HfCo$_6$Ge$_4$Si$_2$ (P$\bar{6}$m2) / DFT-PBEsol / DOS near E$_F$ (about ±0.4 eV) 0.667 states/eV per atom
Zn$_2$SeTe (P3m1) / DFT-PBE / stiffness matrix element C13 27.35 GPa / stiffness matrix element C33 99.05 GPa / stiffness matrix element C44 19.73 GPa / Voigt-Reuss-Hill Poisson ratio ν$_{VRH}$ 0.294 / isotropic aggregate V$_P$ 3.909 km s⁻¹ / isotropic aggregate V$_S$ 2.110 km s⁻¹
PtGe (R-3m), on the lattice of SnGe / DFT-PBE / DOS near E$_F$ (about ±0.2 eV) 1.346 states/eV per atom
InPO$_3$ (R3m) / rev-vdW-DF2 (remark: doubtful) / average nearest-neighbor distance at the 3-coordinate In site 2.255 Å
CoNiCu$_2$ (P3m1) / PET-OMat-S (machine-learned potential) / isotropic shear modulus μ (Hill approximation) 65.27 GPa / Young's modulus (Voigt–Reuss–Hill average) 173.3 GPa / stiffness matrix element C11 271.8 GPa / stiffness matrix element C12 138.7 GPa / stiffness matrix element C13 97.63 GPa / stiffness matrix element C33 296.1 GPa
CoAg (P$\bar{6}$m2), -3.6% [11$\bar{2}$0] uniaxial strain / DFT-PBE / magnetic moment 0.9 μB/atom
PdCu$_4$Al$_4$Sn (Cm), +0.5% biaxial strain parallel to (001) / DFT-PBEsol / lattice constant a 12.39 Å / b-axis lattice constant 4.178 Å / lattice parameter c 7.003 Å / ρ$_{calc}$ 6.550 g/cm^3 / average nearest-neighbour interatomic distance 2.487 Å / shortest center-to-vertex distance in the Al coordination polyhedron 2.395 Å
Al4TeSeS2 (P3m1) / rVV10 / wavenumber of the lowest-lying optical phonon at the Brillouin zone centre (negative if imaginary) 22.81 cm-1